Calculated properties

[HSE06 with independent particles, at long wavelengths] Ba4H6O in P63mc, hexagonal, wavelength: 589: long-wavelength refractive index (HSE06-IPA) = 1.86, long-wavelength birefringence in the independent-particle approximation with HSE06 bands = 0.009